Computed values

## reaction SiH2Cl2* → SiHCl2* + H* on Si-terminated CoSi2(111) precovered with 6.3 CH2CHCH2 per nm², 1.12 nm² cell
rev-vdW-DF2 results
remark: this method missed its lab check on clean surfaces' barriers; the surface itself rearranges; the search may have missed a lower arrangement of the layer; the barrier may be too low, as DFT didn't follow the whole path; a lower path may have been missed
barrier height from the adsorbed reactant to the transition state: 2.06 eV
E$_{TS}$ relative to the gas-phase reactant: 1.63 eV

## isolated neutral H–Ar atom pair, lowest electronic state found, head-on collision, by centre-of-mass energy
scalar-relativistic CCSD(T) results
remark: not checked against measurements
closest-approach distance at 1000 eV: 0.1261 angstrom
closest-approach distance at 3000 eV: 0.0591 angstrom

## H_i at the (113) twin boundary in TiSi$_2$ (C54), 2.79 solute atoms per nm², with a the shortest axis and c the longest
PBEsol + Landauer transport results
remark: the same calculation in r2SCAN missed its lab check on pure metals' clean boundaries; may not be converged
added area-specific resistance vs. the undoped boundary: 0.21 fΩ m²
resistance-area product: 1.86 fΩ m²
R̄: 52.8 %
Landauer conductance per unit area: 0.2832 ×10¹⁵ S/m²

## non-crystalline Ga$_2$O$_3$, O atom (bonded to 3 Ga; 2.32 Å from the defect) at an O vacancy holding one H (charge +1; as H on metal; the missing O was bonded to 3 Ga; nearest metals Ga at 1.7 Å, Ga at 1.8 Å, Ga at 2.4 Å, Ga at 3.0 Å and Ga at 3.1 Å)
HSE06 on r2SCAN geometries results
remark: such values missed their lab check; a learned potential made the glass; includes a lasting rearrangement of the glass
¹⁷O quadrupole coupling C_Q (eQV_zz/h): 4.49 MHz

## near-interfacial V_O in an amorphous ZrO$_2$/Al$_2$O$_3$ bilayer, both layers amorphous, 0.9 Å into the amorphous Al2O3 from interface 1, at a site bonded to 2 Al + 1 Zr
HSE results
remark: one site in one model; a metastable level; includes a wider rearrangement of the stack; not converged with the cell's size; this method missed its lab check
trap energy E$_T$ − E$_V$ for the +1/0 transition, with respect to the a-ZrO$_2$ valence band: 3.66 eV
trap level (+1/0) below E$_C$ of a-ZrO$_2$: 1.40 eV
trap energy E$_T$ − E$_V$ for the +1/0 transition, with respect to the a-Al$_2$O$_3$ valence band: 3.68 eV
trap level (+1/0) below E$_C$ of a-Al$_2$O$_3$: 1.76 eV

## aqueous cleavage of the Si-O bond of Si(OH)2-O in the ring Si(OH)2O(Si(OH)2O)3 (a cluster model of SiO2) by H3PO4, 3 further explicit waters, etchant at 1 mol/L, associative path
ωB97M-V/C-PCM//B3LYP-D4 results
remark: this method missed its lab check; the change with temperature is unreliable
log10 k (Eyring, per bond, k in s⁻¹, 80 °C, 1 M etchant): 3.1
log10 k (Eyring, per bond, k in s⁻¹, 160 °C, 1 M etchant): 2.6

## gas-phase dissociative electron attachment e⁻ + AlH(OtBu) → AlH + OtBu⁻
CCSD(T)//ωB97X-D3(BJ) results
remark: not checked against measurements
reaction threshold energy from thermochemistry at 0 K: 1.65 eV

## C$_2$H$_2$* → CHC* + H* on the Ni/Si-terminated NiSi(010) surface (lattice parameters b < a < c)
optB88-vdW//rev-vdW-DF2 results
remark: the same calculation in rev-vdW-DF2 missed its lab check
barrier height from the adsorbed reactant to the transition state: 1.54 eV
E$_{TS}$ relative to the gas-phase reactant: -1.14 eV

## CH4 adsorbed on Ru(0001), with a quarter layer of O in hcp hollows (2×2), coverage 0.99 per nm², intact
r2SCAN+rVV10 results
closest bonding distance of adsorbate H to surface Ru: 2.08 angstrom
largest C-H bond length change, adsorbed minus free molecule: 0.029 angstrom

## gas-phase dissociative electron attachment e⁻ + AgCl(PMe3) → Ag(PMe3)⁻ (as loosely held pieces) + Cl
B2GP-PLYP-D3(BJ)//ωB97X-D3(BJ) results
remark: not checked against measurements
reaction threshold energy from thermochemistry at 0 K: 3.66 eV

## Pt(111) slab with a single Ge-for-Pt substitution at 4.6 Å depth
rev-vdW-DF2 results
height h of Ge above the top atoms of the bare surface: -4.53 angstrom
off-site displacement of Ge: 0.05 angstrom
Ge–Pt nearest-neighbour distance: 2.71 angstrom
net charge on germanium (Bader partitioning): 0.81 e
maximum atomic displacement d$_{max}$ in the host: 0.04 angstrom

## amorphous 1:3:2 indium-gallium-zinc oxide, Ga atom (bonded to 4 O; 3.96 Å from the defect) at an O vacancy (charge +2; the missing O was bonded to 2 In and 2 Zn; nearest metals In at 2.0 Å, In at 2.2 Å, Zn at 2.7 Å, Zn at 3.2 Å and Zn at 3.7 Å)
HSE06 on r2SCAN geometries results
remark: such values missed their lab check; a learned potential made the glass
nuclear quadrupole coupling constant C_Q of ⁷¹Ga: 14.7 MHz